r2SCAN with HSE06 band edges run on ferroelectric lithium metaniobate, point defect Rh_Li finished: ZPL position for electron capture by a center of charge +3 = 3.27 eV, relaxation energy for electron capture in charge state +3 = 0.75 eV, average phonon energy for electron capture in charge state +3 = 72 meV, lower bound to the Huang-Rhys S factor for electron capture at a centre in charge state +3 = 10.4, classical electron capture barrier for charge state +3 = 2.11 eV, emission bandwidth at 300 K for electron capture by a center of charge +3 = 0.58 eV
DD-RSH-CAM run on cubic Cd1 Mg3 Te4 in #215, point defect Ge_Cd, an ordered alloy finished: ZPL position for electron capture by a center of charge +1 = 1.95 eV, relaxation energy for electron capture in charge state +1 = 0.41 eV, average phonon energy for electron capture in charge state +1 = 22 meV, lower bound to the Huang-Rhys S factor for electron capture at a centre in charge state +1 = 19.0, classical electron capture barrier for charge state +1 = 1.46 eV, luminescence peak if a centre of charge +1 captures an electron radiatively = 1.54 eV